Computed values

amorphous In-Ga-Zn oxide (In:Ga:Zn = 2:1:1), O atom (bonded to 2 In and 1 Ga; 2.76 Å from the defect) at interstitial H (charge -1; as H on metal; nearest metals Zn at 1.7 Å, In at 2.0 Å, Ga at 2.7 Å, In at 3.2 Å and In at 3.3 Å) by DFT (r2SCAN) (remark: not checked against measurements; a learned potential made the glass; usually not the lowest form at this charge; without the cell's charged background, about 0.2 eV higher per unit of positive charge; with the core hole its sign may differ) => initial-state contribution to the O 1s binding energy shift from the average over O atoms in the defect-free film -0.07 eV, initial-state O 1s core-level binding energy shift relative to the same atom in the defect-free structure -0.04 eV
clean Mo(110), Mo(CO)6 adsorbed on a full inhibitor layer of CF3COOH (bound by CF3COOH → C2OF3* + O* + ½ H2; 3.9 per nm²), less one molecule per cell,, 1.54 nm² of surface per supercell by rev-vdW-DF2//r2SCAN+rVV10 (remark: not checked against measurements) => molecular ΔE$_{ads}$ (negative for binding) -0.58 eV
Σ3 (55-1)/(117)[1-10] asymmetric tilt grain boundary in fluorite NiSi2 by RPBE (remark: not checked against measurements; the cut leaves faces that lie above the crystal's plain ones) => work of separation (W$_{sep}$) 1.74 J/m²
a-InZnO (In:Zn = 1:3), O atom (neighbours Zn at 1.95 Å (which has 4 O), Zn at 2.01 Å (4 O), Zn at 2.01 Å (3 O), In at 2.08 Å (5 O); 2.77 Å from the defect) at an O vacancy (charge 0; the missing O was bonded to 1 In and 3 Zn; nearest metals Zn at 1.6 Å, Zn at 1.8 Å, In at 1.9 Å, Zn at 3.1 Å and Zn at 3.2 Å) by DFT (r2SCAN) (remark: such values missed their lab check; a learned potential made the glass; it may ionize in a larger cell) => C_Q (e²qQ/h) of ¹⁷O 2.59 MHz, η$_{Q}$ 0.12
copper (Fm$\bar{3}$m), C on an interstitial site at the 90° (edge) 1/2⟨110⟩ dislocation, b = 1/2⟨110⟩, line direction ⟨112⟩, slip plane (111), defect spacing of 8.7 Å along the line by r2SCAN on PBEsol geometries (remark: this method missed its lab check) => dislocation binding energy E$_{b}$ (E$_{b}$ > 0 means attraction) 0.41 eV
Sn-doped anatase TiO$_{2}$ (1 Sn replacing Ti per 16 f.u.), relaxed to zero stress, P$\bar{4}$m2 symmetry, referred to the ideal anatase cell with a ≤ b by PBEsol on r2SCAN+rVV10 geometries (remark: not checked against measurements) => average BEC of O along a -3.16 e, mean O BEC along b -3.16 e, mean Z*$_{cc}$(O) -2.79 e
amorphous indium gallium zinc oxide with an atomic ratio of In:Ga:Zn = 5:1:3, Zn atom (neighbours O at 1.95, 1.96 and 1.97 Å; nearest metal Zn at 2.69 Å; 1.88 Å from the defect) with the most spin in its sphere at an O vacancy (charge +1; the missing O was bonded to 3 In and 1 Zn; nearest metals Zn at 1.9 Å, In at 2.1 Å, In at 2.2 Å, In at 2.8 Å and Zn at 3.0 Å) by HSE06 on r2SCAN geometries (remark: a learned potential made the glass; it may ionize in a larger cell; this form is never the stable one in HSE06) => l = 0 component of the spin population in the atom's PAW augmentation sphere 0.057 electrons, p component of the local spin magnetization in the PAW sphere 0.047 electrons, l = 2 spin population in the atom's PAW augmentation sphere 0.004 electrons
the gas-phase dissociative ionization e⁻ + TiOCl2 → TiOCl⁺ + Cl + 2 e⁻ by B2GP-PLYP-D3(BJ)//ωB97X-D3(BJ) (remark: not checked against measurements) => 0 K thermochemical threshold energy 12.51 eV
a-SiO$_{2}$ (4.1 OH/nm²), reaction O-H* + B2H6 → O-BH2* + BH3* + H2 (with further changes of bonds), lateral cell area 1.45 nm², under 10 Pa of gas by transition-state theory on optB88-vdW//r2SCAN+rVV10 (remark: not checked against measurements; one patch of a glass that a learned potential made; other bonds change too; the slab has a lower form) => log10 of the rate coefficient for desorption of the gaseous product in s⁻¹ at 250 °C 12.4
isolated Kr⁰–Zr⁰ atom pair, lowest electronic state found, relative to the separated-atom limit by scalar-relativistic LDA (remark: not checked against measurements) => interaction energy at a separation of 2.2 Å 1.319 eV, interaction energy at a separation of 2.4 Å 0.346 eV, interaction energy at a separation of 2.6 Å -0.026 eV, interaction energy at a separation of 2.8 Å -0.151 eV, interaction energy at a separation of 3 Å -0.162 eV
electron-impact cracking of PO$_{2}$ gas to PO⁺ + O + 2e⁻ by ωB97M-V//ωB97X-D3(BJ) (remark: not checked against measurements) => 0 K thermochemical threshold energy 13.41 eV
carbon (Fd$\bar{3}$m), substitutional lanthanum impurity, q = +1, n$_{def}$ = 1 × 10²⁰ cm⁻³, no scattering by free carriers by HSE06 (partly with r2SCAN force constants) + T-matrix and Boltzmann transport (remark: the same calculation in r2SCAN missed its lab check on dopants that give free carriers; from a small supercell, whose images affect the defect strongly) => phonon thermal conductivity at room temperature with the defect's mass mismatch but unchanged force constants 548 W/(m·K), κ$_{lat}$ at room temperature with the defect modeled as a pure force-constant perturbation 899 W/(m·K)
Si(100)-(2×1), with one H on each dimer atom, etch step (*O)(*Si)(*SiH)SiF + HF(g) → (*O)(*Si)SiF2 + *SiH2 (HF breaking the Si-Si dimer bond; O inserted in one of its back bonds), 1.18 nm² cell by HSE06-D3(BJ)//r2SCAN+rVV10 (remark: not checked against measurements) => pre-reaction adsorption energy, negative for a bound state -0.31 eV, reaction energy relative to the separated reactants -1.73 eV
amorphous InGaZnO$_{4}$ generated with a cooling rate of 3 K/ps, 12 non-hydroxyl O atoms (those within 4 Å of the defect) at interstitial H (charge +1; as a hydroxyl; nearest metals Ga at 2.4 Å, In at 2.6 Å, Zn at 2.7 Å, Zn at 2.7 Å and Ga at 2.9 Å) by DFT (r2SCAN) (remark: not checked against measurements; a learned potential made the glass; without the cell's charged background, about 0.2 eV higher per unit of positive charge) => mean initial-state O 1s core-level shift (CLS) in binding energy vs. the same atoms without the defect -0.07 eV
a-InGaO (In:Ga = 3:1), O atom (bonded to 3 In and 1 Ga; 2.62 Å from the defect) at an O vacancy holding two H (charge 0; as two H on metals; the missing O was bonded to 1 In and 2 Ga; nearest metals Ga at 1.9 Å, Ga at 2.0 Å, In at 2.3 Å, In at 3.2 Å and Ga at 3.2 Å) by DFT (r2SCAN) (remark: not checked against measurements; a learned potential made the glass; with the core hole its sign may differ) => initial-state contribution to the O 1s binding energy shift from the average over O atoms in the defect-free film 0.70 eV, initial-state O 1s core-level binding energy shift relative to the same atom in the defect-free structure -0.02 eV
wurtzite GaN doped with 25% Dy on the cation sites, fully relaxed, single Ga$_{36}$Dy$_{12}$N$_{48}$ SQS by hybrid DFT (HSE06) (remark: not checked against measurements) => a-axis lattice constant 3.349 Å, lattice constant c 5.290 Å